Computed values

Crystal & Symmetry & Case & Theory & Remark & Heat of formation [eV atom⁻¹] \\
\hline
NbMoIr2Co4 & Pm & 1 + 1 superlattice & PBEsol & - & -0.3 \\
tetragonal intermetallic CdTiAl₂ & #123 & - & RPA@r2SCAN & - & -0.2 \\
AgIn & Pnma & - & PBEsol & - & 0.0 \\
orthorhombic chromium germanide (Cr₅Ge) & #65 & - & AM05 & doubtful: it includes the strain energy of another functional's geometry & -0.1 \\